amorphous InGaZnO4 of low density (4.75 g/cm³), Zn atom (bonded to 4 O; 2.47 Å from the defect) at interstitial H (charge -1; as a hydroxyl; nearest metals Zn at 2.5 Å, In at 2.8 Å, Ga at 2.9 Å, In at 2.9 Å and Ga at 3.5 Å) by HSE06 on r2SCAN geometries (remark: such values missed their lab check; a learned potential made the glass; it may ionize in a larger cell; metals trap two of the electrons, and in HSE06 such forms are almost never as stable as charge +1; includes a lasting rearrangement of the glass) -> quadrupole coupling C_Q of ⁶⁷Zn -13.2 MHz